vdW-DF-cx run on CdHgZn2S4 (11-20) (space group P3m1), 8.0 Å film (remark: doubtful: it includes the strain energy of another functional's geometry) finished: γ_surf = 0.52 J/m²